First-principles data

Ta2MoS5Se (space group Cm), +4.5% shear strain between [100] and [010] by r2SCAN-L → density of states N(E) averaged over approximately EF ± 0.2 eV 0.631 states/eV per atom
tetragonal YScAu2Cd2 (space group #123), under biaxial strain of +3% in the (110) plane by PBEsol → mean atomic volume 21 A^3/atom
orthorhombic InAl2BP4 (space group #44) by r2SCAN → enthalpy of formation 0.0 eV/atom
orthorhombic Ba2ZnAsBi (space group #36) by MACE-MPA-0 (machine-learned potential) → isotropic shear modulus μ (Hill approximation) 14.33 GPa, VRH-averaged elastic modulus E 36.13 GPa, ν_VRH 0.261, longitudinal sound speed in the polycrystalline material 2.762 km s⁻¹, isotropic aggregate VS 1.572 km s⁻¹, Debye temperature ΘD from the average sound velocity 157.9 K